c-In$_2$O$_3$, $\mathrm{Mg_{In}}$-$\mathrm{Hf_{In}}$ associate by DFT-HSE06 (remark: the host may rearrange around Mg_In(+1)) => E$_b$ for Fermi level at the host's own trapped hole's level (energy released on pairing) -0.12 eV
GaP, $\mathrm{S_{P}}$-$\mathrm{O_{P}}$ associate by DFT-HSE06 (remark: the host may rearrange around O_P–S_P(0)) => E$_b$ for E$_F$ = E$_v$ + E$_g$/2 (energy released on pairing) 0.36 eV, E$_b$ for n-type limit, E$_F$ = E$_c$ (energy released on pairing) 0.98 eV, E$_b$ for neutral defects (energy released on pairing) 1.74 eV